| formula | theory | remark | vacancy migration barrier along [1-100] (Ru vacancy) [eV] | vacancy migration barrier along [11-2-6] (Ru vacancy) [eV] | diffusion barrier of the Ru self-interstitial along [1-100] [eV] | diffusion barrier of the Ru self-interstitial along [11-2-6] [eV] |
|---|---|---|---|---|---|---|
| intergranular self-diffusion of ruthenium along the (11-21)[1-100] symmetrical tilt boundary in its hcp phase | RPBE | the same calculation in r2SCAN missed its lab check | 1.05 | 1.15 | 0.40 | 0.40 |